DFT results

Crystal; Space group; Case; Method; Remark; Isotropic hyperfine parameter a for zirconium-91 [MHz]
monoclinic ZrO2; P21/c; interstitial Zr, charge -1, spin 1/2, about C1 symmetry, nucleus: Zr with 7 O at 2.04 to 2.34 Å, 4.19 Å from the atom with the most spin; DD-PBE0 on HSE06 geometries; "hardly checked against measurements for such a metal; much of the isotropic part may be the PAW potential's error; the isotropic part is numerically unsure by about 3 MHz; the orbital term is left out, and may be large; the isotropic part lacks core polarization"; -9.05